At the DFT-PBEsol level, the band of the antisymmetric deformation of CH3 bonded to Si (mixed with the umbrella of CH3 bonded to N; the higher in wavenumber of 2 such; 3 modes per cell) at the reacting site after the step SiMe3* → SiMe2* + Me* (earlier: SiMe3(NMe2) dissociates at its bond to NMe2) on adsorbate-free Ru(0001) (1.0 nm² cell) (remark: not checked against measurements; the product may have lower forms) shows an infrared intensity (per cell, field normal to the surface) of 0.7 km/mol.
At the DD-PBE0 on HSE06 geometries level, the Zn_Sn-Zn_Sn complex in tetragonal rutile SnO2 (charge -3, spin 1/2, about Cs symmetry, nucleus: Sn with 6 O at 2.00 to 2.08 Å, 4.66 Å from the atom with the most spin) (remark: the isotropic part lacks core polarization) shows an isotropic ¹¹⁹Sn hyperfine coupling a of 26.8 MHz and an axial ¹¹⁹Sn hyperfine coupling b (A∥ = a + 2b) of 0.55 MHz.
At the DFT-r2SCAN level, the recoil ejection of Si from the surface of Si(100)(2×1) with every dimer capped by NH2 on one atom and H on the other, the NH2 groups all on the same side of the row (kick along the outward normal to the Si atom, which has 4 Si-Si bonds to the surface and lies 3.49 Å below the highest atom, 1.18 nm² cell at 0 K) shows a mean length of its Si-Si bonds to the surface (before the kick) of 2.37 Å.
According to HSE06 ΔSCF on r²SCAN+rVV10 geometries, an F atom (in F4S; bonded to S, and to La of the surface; F-S 1.85 Å, F-surface La 2.73 Å) of reacted SF6 (split into F4S (on La) and 2 × F (on La)) on bare hexagonal La2O3(0001) (coverage 0.83 per nm²) (remark: its lab check passed, but had no case like this; other products may be lower; a little less sure, as it converged slowly) has a core-level F 1s binding energy (from the vacuum level of the adsorbate-free surface, calibrated to one measured line) of 689.74 eV.
According to rev-vdW-DF2, the band of the skeletal bend at CH bonded to two C and Ru (the lower in wavenumber of 2 such; 2 modes per cell) at the reacting site after the step RuCp2 → Ru(C5H5)* + C5H5* on bare Mo(110) (1.1 nm² cell) (remark: such values missed their lab check in r2SCAN+rVV10; the product may have lower forms) has a harmonic wavenumber (intensity-weighted mean) of 562 cm-1.
At the r²SCAN+rVV10 level, the reaction CBr4(g) → CBr3* + Br* (dissociative adsorption; CBr3 goes to the P atom and Br to the In atom) at two top atoms that face each other across a trough (bare In and bare P) on clean (110) face of InP (1.47 nm² cell) shows a zero-point correction to the activation barrier (from the adsorbed state) of -0.04 eV, a zero-point correction to the transition-state energy (relative to the separated reactants) of -0.03 eV and a zero-point correction to the adsorption energy before reaction of 0.01 eV.
According to DFT-PBEsol, Ti at the coincidence interface of Rh(111) with β-Si3N4(0001) (one solute atom per 1.56 nm², matched at 25:3 surface cells, rotated by 30°, Si3N4 strained by 2% and 2%) (remark: the same calculation in r2SCAN missed its lab check; an idealized interface, with no sites tried inside the Si3N4; the fracture surfaces are metastable; includes a transfer of charge that parted faces wouldn't have) has a Rice-Wang change in the work of separation per solute atom (negative if embrittling) (solute on the Si3N4 fracture surface) of 1.93 eV.
At the transition-state theory on ωB97M-V//r²SCAN+rVV10 level, the reaction Cl* + H* → HCl(g) (recombinative desorption) at two bonded surface atoms (Ga-Cl and As-H) on otherwise clean GaAs(110) (1.35 nm² cell) (remark: r2SCAN+rVV10 missed its lab check on barriers) shows a log10 of the rate constant of crossing the barrier in s⁻¹ (400 °C) of 1.4, a log10 of the rate constant of crossing the barrier in s⁻¹ (550 °C) of 3.5 and a log10 of the rate constant of crossing the barrier in s⁻¹ (700 °C) of 5.0.